Formula & Space group & Case & Method & Remark & Result \\
\hline
Ba2Au2SnAs & P-6m2 & - & MACE-MPA-0 (machine-learned potential) & without LO-TO splitting & highest-frequency Γ mode without LO–TO splitting 141 cm^-1 \\
Pd10VTa & C2/m, #12 & cell parameters taken from HfTaPd10 & r2SCAN meta-GGA & without LO-TO splitting & highest-frequency Γ mode without LO–TO splitting 219 cm^-1 \\
MnZn6CoN2 & I4/mmm & - & DFT-LDA & doubtful: it includes the strain energy of another functional's geometry & energy of mixing ΔE_mix (reference states: Zn3CoN and MnZn3N, both in space group P4/mmm) -21.54 meV per atom \\
MgHgSe2 & I-42d & - & PET-OMat-S (machine-learned potential) & - & cell volume per atom 28.8 Å³/atom \\
Sn5Ge4Si & Imm2 & - & DFT (PBEsol) & without LO-TO splitting & highest-frequency Γ mode without LO–TO splitting 328 cm^-1 \\
Al2ScPd2 & C2/m & - & WC & - & cell volume per atom 16.6 Å³/atom \\
InCd2KSe4 & I-42m, #121 & +3% equibiaxial strain in (001) & r2SCAN meta-GGA & - & out-of-plane strain ε⊥ for the (001) orientation -8.271 % \\
CdY2La & P4/mmm, #123 & - & DFT (PBEsol) & - & bulk modulus 39 GPa \\